Within r2SCAN, Co2TiAl4 (Cm, no. 8) is found to have a formation energy of -0.3 eV atom⁻¹.
PbMgSeTe (R3m, no. 160) was studied in PBEsol, where its formation energy equals -0.7 eV atom⁻¹.
Sr2HfRuO6 (C2/m, no. 12) was studied in SevenNet-0 (machine-learned potential), where its formation energy equals -2.6 eV atom⁻¹.
Be3CoO4 (I-42m, no. 121) was studied in PBE, where its formation energy equals -2.1 eV atom⁻¹.
Ba2TmCoTe5 (Cmc2_1, no. 36) was studied in PBE, where its formation energy equals -1.4 eV atom⁻¹.
Within PBEsol, Y4AgHg2In (R-3m) is found to have a formation energy of -0.5 eV atom⁻¹.
Within BLYP, AgGaOS (R3m, no. 160) is found to have a formation energy of -0.6 eV atom⁻¹.
ordered InSb0.5As0.5 (P4mm, no. 99) was studied in LDA, where its formation energy equals 0.0 eV atom⁻¹.
Cd3SSeTe (Cc, no. 9) was studied in PET-OMAD-S+D3(BJ) (machine-learned potential), where its formation energy equals -0.5 eV atom⁻¹.
Within PBEsol, Cs2NiAuF6 (Fm-3m, no. 225) (remark: doubtful: it includes the strain energy of another functional's geometry) is found to have a formation energy of -2.1 eV atom⁻¹.
Within MACE-MPA-0 (machine-learned potential), TaMoS4 (P-3m1, no. 164) (remark: doubtful: it includes the strain energy of another functional's geometry) is found to have a formation energy of -0.9 eV atom⁻¹.
Within PET-OMAD-S (machine-learned potential), RbBi2 (Fd-3m) is found to have a formation energy of -0.3 eV atom⁻¹.